We ran DFT-PBE on HfTiO4 [Pc, no. 7] ((001) plane strained biaxially by +1%) and found that its longest distance from O to its first shell of neighbours is 2.186 Å and its strain normal to the (001) plane is -0.979 %.
When SiO2 [C2221] (+1% uniaxial strain along [001]) is calculated with DFT-r2SCAN, the longest distance from O to its first shell of neighbours is 1.614 Å and the mean transverse strain is 0.042 %.
When TaNbO5 [Pmm2] (-1% uniaxial strain along [001]) is calculated with DFT-PBE, the longest distance from O to its first shell of neighbours is 2.148 Å and the mean transverse strain is 0.455 %.
We ran DFT-PBE on LuScTa2O8 [C2, no. 5] ((001) plane strained biaxially by -2%) and found that its longest distance from O to its first shell of neighbours is 1.976 Å and its strain normal to the (001) plane is 1.926 %.
When NbRuO4 [Cmmm, no. 65] is calculated with DFT-r2SCAN, the longest distance from O to its first shell of neighbours is 2.031 Å.
We ran DFT-PBEsol on NaLiMo2O4 [C2/m] (+1.6% biaxial strain in the (100) plane) and found that its longest distance from O to its first shell of neighbours is 2.417 Å and its strain normal to the (100) plane is -0.928 %.
When Na2PtO2 [Immm] (+0.5% uniaxial strain along [001]) is calculated with DFT-PBE, the longest distance from O to its first shell of neighbours is 2.069 Å and the mean transverse strain is -0.106 %.
When MgZn2O3 [Imm2] (at 20 GPa) is calculated with DFT-r2SCAN, the longest distance from O to its first shell of neighbours is 1.912 Å and the change in volume is -10.46 %.